formula	space group	case	functional	remark	result
VSiC2(11-20) slab	R3m	4.6 Å slab	PBEsol	-	density of states within about 0.2 eV of the Fermi energy 0.406 states/eV per atom
gray antimony (Sb)	-	(0001) surface, 14.7 Å slab	WC	doubtful: the k-mesh, or the interpolation on it, may be too coarse	density of states within about 0.2 eV of the Fermi energy 0.126 states/eV per atom
B19 CdMg(110) slab	-	6.9 Å slab	LDA	-	density of states within about 0.2 eV of the Fermi energy 0.413 states/eV per atom
In	P6_3/mmc	-	rSCAN	doubtful	density of states within about 0.2 eV of the Fermi energy 0.432 states/eV per atom; average band velocity magnitude at E_F 11.17 10⁵ m/s
B27 TiSi(100) slab	-	13.1 Å slab	vdW-DF-cx	-	density of states within about 0.2 eV of the Fermi energy 0.543 states/eV per atom
NiPt2	P-3m1	-	LDA	-	density of states within about 0.2 eV of the Fermi energy 1.722 states/eV per atom; average band velocity magnitude at E_F 3.223 10⁵ m/s; spin polarization near E_F -37.29 %; max. atomic spin moment m_s 0.734 μ_B
SnTi3(111) slab	Pm-3m	9.6 Å slab	PBE	-	density of states within about 0.2 eV of the Fermi energy 1.465 states/eV per atom
Sn2CuPt(010) slab	Pnnm	7.0 Å slab	PBEsol	-	density of states within about 0.2 eV of the Fermi energy 0.517 states/eV per atom
ZrVN2	R-3m	-	PBEsol	-	density of states within about 0.2 eV of the Fermi energy 0.485 states/eV per atom; average band velocity magnitude at E_F 4.501 10⁵ m/s
Sn2NbS4Se2	Cm	nanosheet, 1-layer-thick film	PBE+D3(BJ)	-	density of states within about 0.2 eV of the Fermi energy 0.215 states/eV per atom
GaInSb2(010) slab	Cm	11.3 Å slab	PBEsol	-	density of states within about 0.2 eV of the Fermi energy 0.350 states/eV per atom
Ta2HfV2C5(010) slab	Imm2	4.4 Å slab	PBE	-	density of states within about 0.2 eV of the Fermi energy 0.453 states/eV per atom
fcc Ti	-	-	PBEsol	-	density of states within about 0.2 eV of the Fermi energy 1.726 states/eV per atom; average band velocity magnitude at E_F 3.388 10⁵ m/s
MoTaSe4	Cm	nanosheet, 1-layer-thick film	PBE+D3(BJ)	-	density of states within about 0.2 eV of the Fermi energy 0.599 states/eV per atom
MnTe	-	(110)-oriented film, ≈10 Å thick, Mn → Cd substitution at the outermost Mn sites	PBEsol	-	density of states within about 0.2 eV of the Fermi energy 0.555 states/eV per atom; spin polarization near E_F -1.95 %; max. atomic spin moment m_s 3.803 μ_B
SrAu2As2	P4/nmm	(100) surface, 6.8 Å film	PBEsol	-	density of states within about 0.2 eV of the Fermi energy 0.360 states/eV per atom
PtPdGeSi(100) slab	Pmn2_1	7.1 Å slab	PBEsol	-	density of states within about 0.2 eV of the Fermi energy 0.390 states/eV per atom
Mo(001) slab	-	9.5 Å slab	PBE	-	density of states within about 0.2 eV of the Fermi energy 0.977 states/eV per atom
B19 IrW(100) slab	Pmma	8.9 Å slab	r²SCAN	-	density of states within about 0.2 eV of the Fermi energy 0.743 states/eV per atom
Sn2Co	I4/mcm	-	PBEsol	-	density of states within about 0.2 eV of the Fermi energy 0.487 states/eV per atom
L12 FeNi3(111) slab	-	8.2 Å slab	PBEsol	-	density of states within about 0.2 eV of the Fermi energy 0.860 states/eV per atom; spin polarization near E_F -67.91 %; max. atomic spin moment m_s 2.956 μ_B
Cu3Co(111) slab	Pm-3m	8.2 Å slab	PW91	-	density of states within about 0.2 eV of the Fermi energy 1.034 states/eV per atom; spin polarization near E_F -55.96 %; max. atomic spin moment m_s 1.575 μ_B
PtMo	-	(100)-oriented film, ~11 Å slab cut parallel to the {0001} planes of the hexagonal parent structure	LDA	-	density of states within about 0.2 eV of the Fermi energy 0.979 states/eV per atom
Fe2CoNi	I-4m2	(100) surface, 7.0 Å film	PBE	-	density of states within about 0.2 eV of the Fermi energy 1.055 states/eV per atom; spin polarization near E_F -67.24 %; max. atomic spin moment m_s 2.953 μ_B
Sn2Mg2As3(11-20) slab	R3m	10.1 Å slab	PBEsol	-	density of states within about 0.2 eV of the Fermi energy 0.155 states/eV per atom
InSb	Imm2	(100) surface, 14.0 Å film	PBEsol	doubtful	density of states within about 0.2 eV of the Fermi energy 0.444 states/eV per atom
Ga2Zr3(100) slab	P4/mbm	10.9 Å slab	PBEsol	-	density of states within about 0.2 eV of the Fermi energy 1.277 states/eV per atom
Pd	-	-	r²SCAN	-	density of states within about 0.2 eV of the Fermi energy 2.004 states/eV per atom; average band velocity magnitude at E_F 3.013 10⁵ m/s
NiCo2Si6	P-3m1	-	PBE	-	density of states within about 0.2 eV of the Fermi energy 0.240 states/eV per atom
Pd2Au3	-	(100) film, about 8 Å thick ({211} on the underlying cubic axes), with Ag for the outermost Pd	PBEsol	-	density of states within about 0.2 eV of the Fermi energy 0.373 states/eV per atom
stumpflite (PtSb)	-	(11-20) surface, 8.5 Å slab	AM05	-	density of states within about 0.2 eV of the Fermi energy 0.436 states/eV per atom
CdAg	-	(11-20)-oriented film, ≈8 Å thick, Ag → Au substitution at the outermost Ag sites	PBE	-	density of states within about 0.2 eV of the Fermi energy 0.392 states/eV per atom